DFT results

vdW-DF3-opt1 predicts that a (010) slab of LaScC (No. 59) (9.2 Å slab) (remark: doubtful: it includes the strain energy of another functional's geometry) has a surface energy per unit area of 1.02 J m-2.

PBEsol+SOC predicts that Fe4Pt3Ni (No. 123) has a net magnetic moment μ of 1.59 μB per atom.